DFT results

r2SCAN+rVV10 predicts that hafnium lanthanum silicon oxynitride glass (La/(Hf+La+Si) = 0.16, Si/(Hf+La+Si) = 0.08, N/(N+O) = 0.44) (remark: a learned potential made the glass; this method failed its lab check; its conductivities tend to be low) has an Allen–Feldman κ at 100 K of 0.379 W m-1 K-1, an Allen–Feldman κ at 150 K of 0.506 W m-1 K-1, an Allen–Feldman κ at 200 K of 0.602 W m-1 K-1, an Allen–Feldman κ at 250 K of 0.673 W m-1 K-1, an Allen–Feldman κ at 400 K of 0.789 W m-1 K-1 and an Allen–Feldman κ at 500 K of 0.825 W m-1 K-1.
r2SCAN+rVV10 gives Sn0.38Zn0.37Ga0.25O1.5 glass (remark: a learned potential made the glass) a density (d) of 6.083 g/cm3, an E of 109.846 GPa, an average coordination number of the cations of 5.075, an avg. bond length of 2.008 Å and a ΔE_form of -1.770 eV atom⁻¹.